Calculated properties

* AuAl₂ (gold dialuminide) in Fm3̄m, no. 225, fluorite lattice, pulled along [110], free to deform laterally and in shear: r2SCAN meta-GGA transverse strain ε_[001] under an applied tensile strain of 15% -5.2 %, transverse strain ε_[001] under an applied tensile strain of 17.5% -5.8 %, transverse strain ε_[001] under an applied tensile strain of 20% -6.2 %, transverse strain ε_[001] under an applied tensile strain of 22.5% -6.5 %, transverse strain ε_[001] under an applied tensile strain of 25% -6.5 %